* baddeleyite-type HfO2, Ta dopant on a Hf site adjacent to a Si dopant on a Hf site (Ta_Hf–Si_Hf), charge 0, spin 1/2, about C1 symmetry, nucleus: O with 1 Si at 1.70 Å and 2 Hf at 2.13 Å, 1.7 Å from the atom with the most spin: r2SCAN on HSE06 geometries (remark: in a test radical the isotropic part was over 25% off the all-electron value) isotropic ¹⁷O hyperfine coupling a -29.6 MHz, axial ¹⁷O hyperfine coupling b (A∥ = a + 2b) -7.23 MHz